| formula | symmetry | method | remark | result |
|---|---|---|---|---|
| V6MoCr | Cmmm | r2SCAN | - | nearest neighbours (V–Cr) 2.55 Å; nearest neighbours (V–Mo) 2.56 Å; nearest neighbours (V–V) 2.56 Å |
| LiTaO3 | C2/m | r2SCAN | - | cohesive energy with spin-orbit coupling 6.40 eV/atom |
| TlUSbO6 | Imma | r2SCAN | - | calculated least direct gap with spin-orbit coupling 1.75 eV |
| Y3BiS2 | P-3m1 | r2SCAN | - | shear modulus 45.0 GPa; Young's modulus 114 GPa; Poisson ratio 0.27; density 6.16 g/cm³; hydrostatic bulk modulus 81.6 GPa; universal anisotropy index 1.4 |
| BaPr2Ti3O10 | Cmcm | r²SCAN shifted to the HSE06 gap | - | refractive index at 589 nm (along a) 2.20; refractive index at 589 nm (along b) 2.23; refractive index at 589 nm (along c) 2.22 |
| CuAsF6 | Fm-3m | HSE06 | - | calculated band gap 1.02 eV |
| SrIrSn2 | Cmcm | r2SCAN | metallic, and in good metals electrons carry most of the heat | bulk over shear modulus 1.78; longitudinal sound speed 3.62 km/s; transverse sound speed 2.05 km/s; mean sound speed 2.28 km/s; Debye temperature 234 K; minimum lattice thermal conductivity 0.51 W/(m K) |
| LaNiO2(O2) | P-1 | HSE06 | - | calculated band gap 2.44 eV |
| SrPd2GaGe | P4/nmm | r2SCAN | - | energy of formation -0.74 eV per atom |
| BaAg7Al5 | Imm2 | r2SCAN | - | width of hyperbolic range 0.00 eV; mean interband ε2 from 800 to 2500 nm 53 |
| PuZn3As3 | R-3 | r2SCAN | - | field gradient Vzz (Zn) 1.51 ×10²¹ V/m²; field gradient's asymmetry (Zn) 0.43; quadrupole coupling size (Zn) 4.45 MHz; highest NQR line (Zn) 1.29 MHz; field gradient Vzz (As) 4.63 ×10²¹ V/m²; field gradient's asymmetry (As) 0.68 |
| CrNi2Cu | P4/mmm | r2SCAN | - | elastic constant (C11) 305 GPa; elastic constant (C12) 70.0 GPa; elastic constant (C13) 150 GPa; elastic constant (C33) 271 GPa; elastic constant (C44) 139 GPa; elastic constant (C66) 54.5 GPa |